DFT results

compound  symmetry  system  functional  remark  result
SiH3SiH2SiH2 adsorbed on (100)-oriented, Co/Si-terminated CoSi after prior adsorption of 8.5 Cl atoms per nm²  -  surface cell area 1.17 nm²  RPBE//rev-vdW-DF2  the same calculation in rev-vdW-DF2 missed its lab check on clean surfaces; the surface itself rearranges; the layer rearranges into a higher form than its reference, and a lower one may exist  formation energy ΔE_f with respect to gaseous SiH4 and H2 1.97 eV
β-Si3N4(0001) with 6.0 NH2 and 6.0 NH per nm²  -  reaction N-H* + SiMe4 → N-SiMe3* + CH4 (first ligand exchange), 1.50 nm² cell  transition-state theory on rev-vdW-DF2//r²SCAN+rVV10  r2SCAN+rVV10 missed its lab check on barriers  base-10 logarithm of the forward reaction rate constant (s⁻¹) from the adsorbed complex at 100 °C -17.7; base-10 logarithm of the forward reaction rate constant (s⁻¹) from the adsorbed complex at 200 °C -11.4; base-10 logarithm of the forward reaction rate constant (s⁻¹) from the adsorbed complex at 300 °C -7.3; base-10 logarithm of the forward reaction rate constant (s⁻¹) from the adsorbed complex at 400 °C -4.4
amorphous In-Ga-Zn oxide (In:Ga:Zn = 5:1:6)  -  O atom (bonded to 1 In, 1 Ga and 1 Zn; 2.80 Å from the defect) at interstitial H (charge -1; as H on metal; nearest metals In at 1.8 Å, Ga at 2.2 Å, Zn at 2.6 Å, Zn at 2.7 Å and Ga at 2.9 Å)  HSE06 on r²SCAN geometries  such values missed their lab check; a learned potential made the glass; usually not the lowest form at this charge; the sign means little, as η is near 1  nuclear quadrupole coupling constant C_Q of ¹⁷O -5.09 MHz
cubic yttrium sesquioxide  No. 206  Cu-for-Y substitution, on Y bonded to 6 O at 2.28 Å on average, magnetization 1 μB per cell at charge +1 and 2 μB per cell at charge 0, not the lowest-energy form at charge 0  HISS  this method missed its lab check  (0/+) defect level above the top of the valence band 1.30 eV; (0/+) defect level below the bottom of the conduction band 5.12 eV